Calculated properties

1. KN3 [C2/m]: r2SCAN crystal density 2.02 g cm⁻³, formation energy with respect to competing phases 23 meV per atom; vs lab value: KN3 (I4/mcm): density = 2.038 g/cm³
2. FeTaO4 [P2/c]: r2SCAN+rVV10 average volume per atom 10.9 Å³ per atom
3. akimotoite (MgSiO3) [R-3]: r2SCAN crystal density 3.81 g cm⁻³, formation energy with respect to competing phases 109 meV per atom, cohesive energy (E_coh) 5.94 eV atom⁻¹; vs lab value: density = 3.795 g/cm³ (ilmenite structure, 298 K)
4. KBaVS4 [I-4]: PBE calculated minimum vertical gap between the valence and conduction bands 1.29 eV
5. K2SbAs3Te2 [P-1]: r2SCAN average volume per atom 34.0 Å³ per atom
6. SrPbFeOsO6 [P1]: r2SCAN heat of formation -1.77 eV atom⁻¹
7. LiHfOs2H6 [Fm-3m]: r2SCAN heat of formation -0.06 eV atom⁻¹
8. Zn3AsI3 [Pm]: r2SCAN+rVV10 crystal density 5.09 g cm⁻³, formation energy with respect to competing phases -12 meV per atom, cohesive energy (E_coh) 2.30 eV atom⁻¹
9. KBaBiTeO6 [P4/nmm]: HSE06 calculated minimum vertical gap between the valence and conduction bands 3.73 eV, crystal density 6.67 g cm⁻³, formation energy with respect to competing phases 0 meV per atom
10. TaRe2Al [Fm-3m]: r2SCAN crystal density 15.80 g cm⁻³, formation energy with respect to competing phases 146 meV per atom, cohesive energy (E_coh) 6.95 eV atom⁻¹, DOS at the Fermi level 0.76 per eV per atom
11. KCu3O4 [P4/mmm]: HSE06 net magnetization 0.00 Bohr magnetons per atom
12. Sb2O3 [Pccn]: PBE net magnetization 0.00 Bohr magnetons per atom
13. LaGa3 [P63/mmc]: PBE net magnetization 0.00 Bohr magnetons per atom
14. RhIrB2 [P-6m2]: r2SCAN crystal density 12.44 g cm⁻³, cohesive energy (E_coh) 6.49 eV atom⁻¹, DOS at the Fermi level 0.428 per eV per atom
15. ThPt2 [Pnma]: PBE crystal density 16.09 g cm⁻³, formation energy with respect to competing phases 117 meV per atom, cohesive energy (E_coh) 6.90 eV atom⁻¹, DOS at the Fermi level 0.47 per eV per atom
16. CaCo2O4 [Pm]: r2SCAN+rVV10 G 86 GPa, elastic modulus (E) 219 GPa